Computed values

nickel orthotitanate in Fd-3m was studied in r2SCAN+U, where its volume equals 10.4 Å3/atom.
Within r2SCAN+rVV10, the (011) facet of MnTaN<sub>2</sub> in Cmcm is found to have a workfunction of 4.06 eV.
The (210) facet of lithium tungstate in Fd-3m was studied in r2SCAN (remark: perhaps lowered by a distortion), where its E<sub>surf</sub> equals 0.59 J m⁻².
Within r2SCAN, Fe5Al4 in I4/mmm is found to have a volume of 12.9 Å3/atom.
Mg2NiCuZn2 in C2/m was studied in RPBE, where its ΔE_H (RPBE) equals -0.17 eV.
Within r2SCAN, the (11-20) surface of NbAs in P-6m2 is found to have a workfunction of 4.40 eV.
Lu<sub>6</sub>FeV<sub>5</sub>O<sub>24</sub> in I-4m2 was studied in r2SCAN+U, where its volume equals 12.7 Å3/atom.
Within r2SCAN, the (112) facet of Ca<sub>4</sub>AuSb<sub>2</sub> in I-42d is found to have an E<sub>surf</sub> of 0.64 J m⁻².
Within r2SCAN+rVV10, ScSbO<sub>4</sub> in P2/c is found to have a formation energy of -2.62 eV atom⁻¹.
Within PBEsol, LiHf<sub>3</sub>NiPt<sub>2</sub>AlSn<sub>2</sub> in Imm2 is found to have a theoretical E<sub>g</sub>^dir of 0.77 eV and a theoretical E<sub>g</sub>^SOC of 0.71 eV.
The (150) surface of Cr3B4 in Immm was studied in r2SCAN, where its workfunction equals 4.87 eV. In experiments on Cr3B4 (Immm), the work function is 3.14 eV (298 K).
Pb<sub>2</sub>TiO<sub>6</sub> in Pbcn was studied in r2SCAN+rVV10, where its compression modulus equals 154 GPa.
Within the study of a defect (r2SCAN, against HSE06's band edges), interstitial H in Li<sub>4</sub>Be<sub>4</sub>Sb<sub>3</sub>As in I-42m is found to have a defect formation energy at mid-gap under the most favorable growth conditions of 0.82 eV.
Within r2SCAN, the (301) facet of Ca<sub>7</sub>CuZn<sub>8</sub>O<sub>16</sub> in P2<sub>1</sub> is found to have an E<sub>surf</sub> of 1.05 J m⁻².
Within r2SCAN+U, K2Ni2C6O15 in R-3c (remark: the magnetic order is undecided) is found to have a largest atomic magnetic moment of 1.75 μB, a magnetic polarization J of 0.00 T and an energy of the lowest non-ferromagnetic order relative to the ferromagnetic state of 0.0 meV per magnetic atom.
Within r2SCAN, Hf<sub>8</sub>O<sub>13</sub>Se<sub>3</sub> in P1 is found to have a compression modulus of 140 GPa.
The (101) surface of potarite (PdHg) in P4/mmm was studied in PET-MAD, where its adsorption energy of intact H<sub>2</sub>O from a machine-learned potential, with geometries optimized by the same potential equals -0.22 eV.
Rb2LiInF6 in Fm-3m was studied in r2SCAN, where its volume equals 14.7 Å3/atom.
Within HSE06, Zn<sub>2</sub>InTaO<sub>6</sub> in R3 is found to have a theoretical E<sub>g</sub>^dir of 4.71 eV, a theoretical E<sub>g</sub>^SOC of 4.64 eV, a mass per unit volume of 7.61 g/cm3 and an E<sub>compound</sub> − E<sub>competing</sub> phases of 55 meV per atom.
Within r2SCAN, the (110) surface of HfNbC2 in P4/nmm (remark: on (110), O next to Hf, H to C and Hf) is found to have a dissociation barrier of adsorbed H<sub>2</sub>O (r2SCAN) of 0.34 eV and a transition-state (TS) energy for H<sub>2</sub>O splitting at the r2SCAN level of -0.39 eV.
Within r2SCAN+rVV10, the (001) facet of β-molybdenum digermanide in I4/mmm is found to have a workfunction of 4.55 eV.
A neutral Pt-site vacancy in NbPtAl in Cmcm (Pt-rich) was studied in r2SCAN, where its E<sub>form</sub> equals 3.48 eV.
Within r2SCAN, interstitial H in GdScAl<sub>2</sub>O<sub>6</sub> in Pmc2<sub>1</sub> is found to have a H binding energy (one added atom) of -3.33 eV, a lattice volume expansion due to a single hydrogen interstitial of 5.3 Å^3 and a total magnetic moment of the cell with one extra H atom relative to the pristine cell of 1 μB.
Within HSE06, monoclinic ferric arsenate is found to have a theoretical E<sub>g</sub>^dir of 4.14 eV and a theoretical E<sub>g</sub>^SOC of 4.13 eV.